First-principles data

## BV2 [I4/mcm]
r²SCAN results
magnetization M: 0.00 Bohr magnetons per atom

## PtRu3 [R-3m], (0001) facet
learned potential, on a structure that it relaxed and DFT didn't results
E_ads(H) from an ML potential on its own relaxed geometry without DFT relaxation: -0.17 eV

## Au2Te6Ti [P-3m1]
r²SCAN+D4 results
E_form: -0.25 eV per atom

## Al3O6V [R-3]
r²SCAN+U results
theoretical density: 4.23 g/cc
E_hull (compound itself excluded from the hull): 35 meV/atom

## ordered In0.75Al1.25O3 [Ia-3d]
HSE06 results
calculated Eg^dir: 4.29 eV
calculated SOC-corrected band gap: 4.22 eV

## CoGe2Sr [Cmcm], (110) facet
r²SCAN results
remark: on (110), nearest to Ge and Sr
energy barrier for dissociating gaseous NH3 on the surface (r²SCAN): 0.19 eV
NH3 dissociation TS energy (r2SCAN): 0.19 eV
adsorption energy ΔE_ads of NH3 dissociated into neighboring fragments, calculated with r2SCAN: -0.60 eV

## Cs2F3HfO9Ta3 [P-43m]
HSE06 results
calculated bandgap energy: 5.51 eV

## AgLi2Sb [F-43m]
r²SCAN+rVV10 results
E_form: -0.49 eV per atom